When orthorhombic Mo1 S9 W2 [Cmmm, #65] is calculated with DFT-r2SCAN, the mean density of states in a window of roughly ±0.4 eV centred on E_F is 0.550 states/eV per atom.
We ran RPBE on L10 PtMn (strained +4.5% in shear between [100] and [001]) and found that its mean density of states in a window of roughly ±0.4 eV centred on E_F is 0.504 states/eV per atom and its maximum local spin moment is 3.658 μB. Measurements on unstrained PtMn (P4/mmm) find an ordered moment of 4.3 μB (for Mn, neutron diffraction).
We ran PBE+SOC on hexagonal Ag2 Cu1 Sn3 [P6_3/mmc, #194] and found that its mean density of states in a window of roughly ±0.4 eV centred on E_F is 0.348 states/eV per atom.
When rhombohedral C2 Cr1 Ta1 [R-3m, #166] (alternating spin-up and spin-down (11-20) planes) is calculated with DFT-PBE, the mean density of states in a window of roughly ±0.4 eV centred on E_F is 0.275 states/eV per atom, the maximum local spin moment is 2.281 μB and the energy relative to the FM-initialized state is -24.99 meV per Cr atom.